Calculated properties

1. V7Co in I4/mmm, no. 139: hybrid DFT (HSE06) density of states N(E) averaged over approximately EF ± 0.2 eV 0.606 states/eV per atom